Calculated properties

Compound; Symmetry; System; Method; Remark; Result
orthorhombic AgCu2PS4; Pmn2_1; neutral phosphorus monovacancy, P-rich chemical potentials; r2SCAN meta-GGA; -; "unrelaxed defect formation energy 4.75 eV; net magnetic moment change Δμ 1.1 Bohr magnetons"
trigonal SrRhTeO6; P-31c; (10-10)-oriented surface, top layer Te (out of RhTe), then half a layer of O, half a layer of O, Rh (out of RhTe) and Sr2O4, from the bulk band edges; HSE06 hybrid DFT; -; EA 5.40 eV
wurtzite BeO; P6_3mc; beryllium self-interstitial; DD-RSH-CAM; further charges may be stable; emission bandwidth at 300 K for hole capture by a center of charge +1 1.20 eV
orthorhombic MnFeCo6; Amm2; (0 1 1)-oriented surface, top layer half a layer of Co, then 2 Co and FeCo; r2SCAN meta-GGA; -; E_vac − E_F 4.49 eV
TaVSe4; C2/m; -; r²SCAN+rVV10; -; calculated energy band gap of an isolated layer 0.00 eV
farringtonite-type MgCo2(PO4)2; -; (0 1 0)-oriented surface, top layer CoO (out of CoO2), then PO, O (out of CoO2) and O, from the bulk band edges; r²SCAN+U; -; EA 1.04 eV
ScNiSn; P-62m; dilute Al solute; r2SCAN meta-GGA; it replaces Sn; "solution energy E_sol at solute saturation 0.30 eV; solute misfit volume -5.6 Å³ per solute atom"
zinc-blende Si0.5Ge0.5; -; antimony replacing silicon next to a hydrogen interstitial defect, alloy with ordered site occupancy; HSE06 hybrid DFT; "Sb_Si–H_i(0) can rearrange into a lower defect; Sb_Si–H_i can rearrange into a lower defect; shallow levels aren't counted"; lowest stable charge state q_min 0 e